Calculated properties

With TASK, we obtain for interstitial C near the interface of SiO2 on the polar faces of 4H-SiC (2.1 Å into the amorphous SiO2 from interface 1, the Si face, (0001), of 4H-SiC against SiO2, bonded to 1 O at charge +2, bonded to 1 H + 1 O + 1 Si at charge -1) (remark: one site in one model; one charge is only metastable; the defect moves or rebonds away from this site; the same calculation in HSE06 missed its lab check) a Fermi level above the 4H-SiC VBM at which charge states +1 and 0 have equal formation energy of -0.06 eV and a Fermi level above the 4H-SiC VBM at which charge states 0 and -1 have equal formation energy of 3.34 eV.